{"compound": "bare W(110)", "system": "reaction ZrCp(NMe2)3 → Zr(C5H5)(NMe2)2* + NMe2* (ZrCp(NMe2)3 = (cyclopentadienyl)tris(dimethylamido)zirconium) at a full inhibitor layer of butanethiol (bound by BuSH → C4H9S* + ½ H2; 6.1 per nm²), 1.48 nm² cell", "method": "optB88-vdW//r²SCAN+rVV10", "remark": "not checked against measurements; a surface atom is drawn up, over an unknown barrier; from a constrained structure, not a true saddle", "transition-state energy referenced to the reactants at infinite separation [eV]": 9.23, "activation barrier relative to the adsorbed state [eV]": 9.92, "change in transition-state energy due to the inhibitor (inhibited − uninhibited, most favorable site on each) [eV]": 11.78}
{"compound": "non-crystalline SiO2 with 4.1 surface OH groups per square nanometer", "system": "reaction O-H* + MoO2Cl2 → O-MoO2Cl* + HCl at a full inhibitor layer of (dimethylamino)dimethyl(3,3,3-trifluoropropyl)silane (bound by SiMe2(C2H4CF3)(NMe2) + H* → SiC5H10F3* + C2H7N; 2.1 per nm²), supercell area of 1.45 nm²", "method": "rev-vdW-DF2//r²SCAN+rVV10", "remark": "not checked against measurements; an unconfirmed saddle; one patch of a glass that a learned potential made; the slab has a lower form", "transition-state energy referenced to the reactants at infinite separation [eV]": 0.50, "activation barrier relative to the adsorbed state [eV]": 0.94}
{"compound": "bare cubic TaN(100), distorted", "system": "reaction [C6H6N]* + Ta(NMe2)5 → NMe2* + [C6H6N]Ta(NMe2)4* (Ta(NMe2)5 = pentakis(dimethylamido)tantalum) at a full inhibitor layer of aniline (bound by aniline → C6H6N* + ½ H2; 3.9 per nm²), supercell area of 1.54 nm²", "method": "r²SCAN+rVV10", "remark": "not checked against measurements; from a constrained structure, not a true saddle; its electronic state is in doubt; the ideal slab's distortion is peculiar to this cell", "transition-state energy referenced to the reactants at infinite separation [eV]": 6.95, "activation barrier relative to the adsorbed state [eV]": 7.67}
{"compound": "pristine Ru(0001)", "system": "reaction HfCp2Me2 → C12H15Hf* + H* (by C-H scission; HfCp2Me2 = bis(cyclopentadienyl)dimethylhafnium) at a full inhibitor layer of trimethoxy(propyl)silane (bound by Si(nPr)(OMe)3 → SiC6H15O3* + ½ H2; 1.9 per nm²), less one molecule per cell,, supercell area of 1.57 nm²", "method": "rev-vdW-DF2//r²SCAN+rVV10", "remark": "not checked against measurements", "transition-state energy referenced to the reactants at infinite separation [eV]": -0.85, "activation barrier relative to the adsorbed state [eV]": 0.49, "change in transition-state energy due to the inhibitor (inhibited − uninhibited, most favorable site on each) [eV]": 0.18, "ΔE_rxn (separated reactants → adsorbed products) [eV]": -1.65}
{"compound": "non-crystalline HfO2 with 6.7 surface OH groups per square nanometer", "system": "reaction Hf(NMe2)4 → HfC8H24N4(H)* (in which the surface's O-H bond parts, with what it took from the surface in brackets; Hf(NMe2)4 = tetrakis(dimethylamido)hafnium) at a full inhibitor layer of butanoic acid (bound by nPrCOOH + OH* → C4H7O2* + H2O; 5.0 per nm²), less one molecule per cell,, supercell area of 1.19 nm²", "method": "rev-vdW-DF2//r²SCAN+rVV10", "remark": "not checked against measurements; one patch of a glass that a learned potential made", "transition-state energy referenced to the reactants at infinite separation [eV]": 0.41, "activation barrier relative to the adsorbed state [eV]": 1.12}
{"compound": "hydroxylated monoclinic ZrO2(-111), with 4.5 bridging OH per nm²", "system": "reaction [C4H10O3P]H* + Hf(NMe2)4 → [C4H10O3P]Hf(NMe2)3* + HNMe2 (Hf(NMe2)4 = tetrakis(dimethylamido)hafnium) at a full inhibitor layer of butylphosphonic acid (bound by BuPO3H2 + OH* → PC4H10O3* + H2O; 4.5 per nm²), less one molecule per cell,, 1.33 nm² cell", "method": "rev-vdW-DF2//r²SCAN+rVV10", "remark": "not checked against measurements; the reference layer relaxed to a lower form; the top may be a constrained point on the way into the layer", "transition-state energy referenced to the reactants at infinite separation [eV]": -0.54, "activation barrier relative to the adsorbed state [eV]": 0.25}
{"compound": "clean (100) surface of TiN", "system": "reaction [C4H11O3Si]* + Mo(CO)6 → [C4H11O3Si]Mo(CO)5* + CO at a full inhibitor layer of butyltrihydroxysilane (bound by Si(nBu)(OH)3 → SiC4H11O3* + ½ H2; 5.6 per nm²), less one molecule per cell,, supercell area of 1.78 nm²", "method": "rev-vdW-DF2//r²SCAN+rVV10", "remark": "not checked against measurements; a higher saddle may lie on the way; a structure isn't fully relaxed; from a constrained structure, not a true saddle", "transition-state energy referenced to the reactants at infinite separation [eV]": 2.68}
{"compound": "amorphous Al2O3 slab terminated by 7.2 F per nm²", "system": "reaction HfCl4 → HfCl3* + Cl* at a full inhibitor layer of (dimethylamino)trimethylsilane (bound by SiMe3(NMe2) → SiMe3(NMe2)*; 0.9 per nm²), supercell area of 1.11 nm²", "method": "optB88-vdW//r²SCAN+rVV10", "remark": "not checked against measurements; from a constrained structure, not a true saddle; one patch of a glass that a learned potential made; the slab has a lower form", "transition-state energy referenced to the reactants at infinite separation [eV]": -0.76, "activation barrier relative to the adsorbed state [eV]": 0.66, "change in transition-state energy due to the inhibitor (inhibited − uninhibited, most favorable site on each) [eV]": 0.45}
{"compound": "pristine Cu(111)", "system": "reaction AlH3(NMe3) → AlH3* + NMe3* (AlH3(NMe3) = trihydrido(trimethylamine)aluminium) at a full inhibitor layer of butanethiol (bound by BuSH → C4H9S* + ½ H2; 6.1 per nm²), less one molecule per cell,, supercell area of 1.48 nm²", "method": "r²SCAN+rVV10", "remark": "not checked against measurements; a higher saddle may lie on the way; the top may be a constrained point on the way into the layer", "transition-state energy referenced to the reactants at infinite separation [eV]": -0.16, "change in transition-state energy due to the inhibitor (inhibited − uninhibited, most favorable site on each) [eV]": 1.02}
{"compound": "pristine Co(0001)", "system": "reaction Mo(PhEt)2 → Mo(PhEt)* + PhEt* (Mo(PhEt)2 = bis(ethylbenzene)molybdenum), supercell area of 1.47 nm²", "method": "RPBE//r²SCAN+rVV10", "remark": "r2SCAN+rVV10 missed its lab check on barriers; a structure isn't fully relaxed; from a constrained structure, not a true saddle", "transition-state energy referenced to the reactants at infinite separation [eV]": 1.22}
{"compound": "rutile SnO2(110) bearing 4.7 on-top (terminal) OH and 4.7 bridging OH per square nanometre", "system": "reaction O-H* + MoO2Cl2 → O-MoO2Cl* + HCl at a full inhibitor layer of (dimethylamino)trimethylsilane (bound by SiMe3(NMe2) + H* → SiC3H9* + C2H7N; 2.3 per nm²), less one molecule per cell,, supercell area of 1.29 nm²", "method": "optB88-vdW//r²SCAN+rVV10", "remark": "not checked against measurements; sensitive to the slab's thickness", "transition-state energy referenced to the reactants at infinite separation [eV]": -0.17, "activation barrier relative to the adsorbed state [eV]": 0.67, "change in transition-state energy due to the inhibitor (inhibited − uninhibited, most favorable site on each) [eV]": -0.03, "ΔE_rxn (separated reactants → adsorbed products) [eV]": -0.51, "E(separated products) − E(separated reactants) [eV]": -0.15}
{"compound": "Si(100)-(2×1), with one OH and one H on each dimer, and every OH on the same side of the row", "system": "reaction O-H* + HfCl4 → O-HfCl3* + HCl at a full inhibitor layer of (dimethylamino)trimethylsilane (bound by SiMe3(NMe2) + H* → SiC3H9* + C2H7N; 3.4 per nm²), less one molecule per cell,, 1.18 nm² cell", "method": "r²SCAN+rVV10", "remark": "not checked against measurements; from a constrained structure, not a true saddle", "transition-state energy referenced to the reactants at infinite separation [eV]": 0.03, "activation barrier relative to the adsorbed state [eV]": 1.02, "change in transition-state energy due to the inhibitor (inhibited − uninhibited, most favorable site on each) [eV]": 0.60}
{"compound": "wz-CoO(0001) with 5.7 bridging OH nm⁻², as a model of the native oxide on cobalt", "system": "reaction [C4H9O3P]H* + Ru(EtCp)2 → [C4H9O3P]Ru(EtCp)* + EtCpH (Ru(EtCp)2 = bis(ethylcyclopentadienyl)ruthenium) at a full inhibitor layer of butylphosphonic acid (bound by BuPO3H2 → PC4H10O3* + H*; 2.8 per nm²), supercell area of 1.40 nm²", "method": "r²SCAN+rVV10", "remark": "not checked against measurements; an unconfirmed saddle", "transition-state energy referenced to the reactants at infinite separation [eV]": 1.19, "activation barrier relative to the adsorbed state [eV]": 2.18}
{"compound": "amorphous Si3N4 with 4.3 NH2 and 4.3 NH per nm²", "system": "reaction [C2H4S2]H* + Hf(NMe2)4 → [C2H4S2]Hf(NMe2)3* + HNMe2 (Hf(NMe2)4 = tetrakis(dimethylamido)hafnium) at a full inhibitor layer of 1,2-ethanedithiol (bound by ethanedithiol + NH2* → C2H5S2* + NH3; 3.4 per nm²), 1.16 nm² cell", "method": "HSE06-D3(BJ)//r²SCAN+rVV10", "remark": "not checked against measurements; its edge-sharing tetrahedra may be unusually reactive; one patch of a glass that a learned potential made; the reference layer relaxed to a lower form; the slab has a lower form; the top may be a constrained point on the way into the layer", "transition-state energy referenced to the reactants at infinite separation [eV]": -0.64, "activation barrier relative to the adsorbed state [eV]": 0.20}
{"compound": "(2×1)-O/Mo(110) with 1/2 ML of O at 3-fold sites", "system": "reaction Hf(NMe2)4 → C8H23HfN4* + H* (by C-H scission, on the surface's metal atoms; Hf(NMe2)4 = tetrakis(dimethylamido)hafnium) at a full inhibitor layer of butanethiol (bound by BuSH → C4H9S* + ½ H2; 5.0 per nm²), less one molecule per cell,, supercell area of 1.82 nm²", "method": "rev-vdW-DF2//r²SCAN+rVV10", "remark": "not checked against measurements; an unconfirmed saddle; the inhibitors move aside, over an unknown barrier; the reference layer relaxed to a lower form", "transition-state energy referenced to the reactants at infinite separation [eV]": 1.03, "activation barrier relative to the adsorbed state [eV]": 1.64, "change in transition-state energy due to the inhibitor (inhibited − uninhibited, most favorable site on each) [eV]": 3.06}